DFT results

Crystal & Symmetry & Method & Result \\
\hline
monoclinic CuAgO2 & C2 & r2SCAN+U & electric field gradient (EFG) Vzz at silver nuclei 10.2 ×10²¹ V/m²; Ag quadrupolar asymmetry parameter ηQ 0.68; electric field gradient (EFG) Vzz at copper nuclei -5.24 ×10²¹ V/m²; Cu quadrupolar asymmetry parameter ηQ 0.09; magnitude of e²qQ/h at the Cu site 27.9 MHz; highest nuclear quadrupole resonance frequency of copper 14.0 MHz \\
tetragonal AgRh2Hf & P4/mmm & r²SCAN & electric field gradient (EFG) Vzz at hafnium nuclei -4.48 ×10²¹ V/m²; Hf quadrupolar asymmetry parameter ηQ 0.00; magnitude of e²qQ/h at the Hf site 365 MHz; highest nuclear quadrupole resonance frequency of hafnium 78.2 MHz; electric field gradient (EFG) Vzz at rhodium nuclei -6.49 ×10²¹ V/m²; Rh quadrupolar asymmetry parameter ηQ 0.33 \\